Calculated properties

According to RPBE, neutral antisite silicon on the zirconium sublattice (Si<sub>Zr</sub>) (8-fold site) in Zr<sub>2</sub>HfSiO<sub>8</sub> (I-4) (24-atom supercell) has a computed largest E<sub>g</sub> near the Fermi energy of 3.224 eV and a computed energy separation between the highest filled and lowest empty states of 3.224 eV.